Calculated properties

r2SCAN meta-GGA gives one Cl atom captured by the Si monovacancy in orthorhombic dinickel silicide in Pnma (Cl next to 9 Ni) a smallest ħω of the three localized Cl modes in a rigid host lattice of 19 meV, a second-lowest of the three local vibrational mode energies of Cl (host atoms fixed) of 25 meV and an energy of the highest of the three local vibrational modes of Cl in a frozen host lattice of 27 meV.